DFT results

With r2SCAN, we obtain for a Ga atom (with a share of the trapped electrons; neighbours O at 1.85, 1.88 and 1.94 Å; nearest metal In at 2.69 Å; 3.0 Å from the defect) at interstitial H (charge -1; as a hydroxyl; nearest metals Ga at 2.4 Å, Zn at 2.7 Å, In at 2.7 Å, Ga at 2.9 Å and Ga at 3.0 Å) in InGaZnO4 with an amorphous structure (remark: not checked against measurements; a learned potential made the glass; metals trap two of the electrons, and in HSE06 such forms are almost never as stable as charge +1; includes a lasting rearrangement of the glass; without the cell's charged background, about 0.2 eV higher per unit of positive charge; with the core hole its sign may differ) an initial-state chemical shift of the Ga 1s binding energy from its mean in the defect-free film of 0.01 eV and a Ga 1s BE shift (initial state only, same atom, defective minus pristine) of -0.04 eV.